Within r2SCAN+rVV10 with HSE06 band edges, antiperovskite Sr3BiN(110) with a fcc silver(110) overlayer (remark: this method failed a lab check: a barrier's change between two metals on one substrate) is found to have an electron Schottky barrier of 0.440 eV. P63/mmc Be(0001) on P63/mmc Al5C3N(0001) was studied in r2SCAN+rVV10 with HSE06 band edges (remark: this method failed a lab check: a barrier's change between two metals on one substrate), where its electron Schottky barrier equals 1.62 eV and its hole Schottky barrier equals 0.677 eV. Within r2SCAN+rVV10 with HSE06 band edges, cubic calcium oxide (100) with a bcc lithium(100) overlayer, coincidence cell 2 (remark: this method failed a lab check: a barrier's change between two metals on one substrate) is found to have an electron Schottky barrier of 1.20 eV and a hole Schottky barrier of 4.11 eV. a lanthanum/silicon(110) Schottky contact was studied in r2SCAN with HSE06 band edges, where its electron Schottky barrier equals 0.418 eV and its hole Schottky barrier equals 0.701 eV. Experiment gives La on Si a Schottky barrier for electrons of 0.4 eV (n-type) and a Schottky barrier for holes of 0.7 eV (p-type).